DFT results

We ran mBJ on CdHgCu<sub>4</sub>Si<sub>2</sub>Se<sub>8</sub> [Pm] and found that its computed smallest direct gap is 0.797 eV. We ran GGA-PBE on MgZnSi<sub>2</sub>O<sub>6</sub> [Pmc2<sub>1</sub>] (constrained to the MgZnGe<sub>2</sub>O<sub>6</sub> lattice) and found that its computed smallest direct gap is 2.816 eV. We ran PET-OMat-S (machine-learned potential) on Si<sub>3</sub>C<sub>2</sub>Sn [I-4m2] and found that its lowest optical phonon at the zone centre (negative if imaginary) is 42.94 cm⁻¹. We ran GLLB-SC on Mo<sub>2</sub>Se<sub>3</sub>Te [P3m1] (+1.2% (0001) biaxial strain) (remark: doubtful) and found that its mean electron effective mass is 0.69 m_e.